When a neutral chlorine-site vacancy (V_Cl) (site 2 of 3) in rubidium copper trichloride (space group C2/c, no. 15) (40-atom supercell) is calculated with DFT-PBEsol (remark: doubtful: a label or description may not fit the structure that was computed), the average outward movement of the atoms coordinating the defect site is 0.588 Å.

When niobium-site tungsten (W_Nb) in Nb1 Ru3 Si2 (space group P4/mmm, no. 123) (1 of 4 replaced) is calculated with DFT-HSE06, the mean density of states in a window of roughly ±0.4 eV centred on E_F is 0.363 states/eV per atom.

We ran v2-sregTM on Ir1 O5 W1 (space group Amm2, no. 38) and found that its mean density of states in a window of roughly ±0.4 eV centred on E_F is 0.266 states/eV per atom.

We ran r2SCAN+rVV10 on neutral antisite indium on the hafnium sublattice (In_Hf) in Co2 Hf2 In5 Zr2 (space group P2/m, no. 10) (33-atom supercell) and found that its mean density of states in a window of roughly ±0.4 eV centred on E_F is 0.481 states/eV per atom.

Experimentally, undoped GaP (sphalerite, F-43m) has a band gap of 2.24 eV (298 K). When gallium-site copper (Cu_Ga) in gallium monophosphide (1 of 27 replaced) is calculated with vdW-DF-C09 (remark: doubtful: the moment doesn't fit the electron count, so bands are partly filled on this k-mesh), the calculated maximum bandgap in the neighbourhood of the Fermi energy is 1.314 eV and the calculated electronic gap between occupied and empty levels is 0.000 eV.

When the (110) facet of In1 Sc1 Se3 Zn1 (space group Cmcm, no. 63) (d_slab = 3.7 Å) is calculated with DFT-HSE06, the electron affinity (EA) is 3.22 eV.

When the (110) facet of Ag1 Pd2 Sb1 (space group Fm-3m, no. 225) (d_slab = 6.8 Å) is calculated with DFT-r2SCAN (remark: doubtful), the mean density of states in a window of roughly ±0.2 eV centred on E_F is 0.440 states/eV per atom.

When a neutral ruthenium-site vacancy (V_Ru) (9-fold site) in Nb1 Ru4 Y3 (space group P4/mmm, no. 123) (relative to the pure elements, supercell of 32 atoms) is calculated with DFT-PBEsol, the ΔE_f is 1.70 eV.

We ran PET-OMat-S (machine-learned potential) on Ag4 Au2 In3 Sn1 (space group Amm2, no. 38) and found that its ΔH_f is -0.03 eV atom⁻¹.

We ran DFT-r2SCAN on a neutral chromium-site vacancy (v_Cr) (site 1 of 3) in Cr5 V3 (space group Cmmm, no. 65) (32-atom supercell) and found that its mean density of states in a window of roughly ±0.4 eV centred on E_F is 0.887 states/eV per atom.

We ran DFT-r2SCAN on a neutral H interstitial in Mn2RuC6N6 (space group P-31m) (30-atom cell, from the pure elements) and found that its ΔE_f is 1.27 eV.

We ran DD-RSH-CAM on Mg2 S2 Se1 Zn1 (space group Cmc2_1, no. 36) and found that its calculated band gap is 4.57 eV.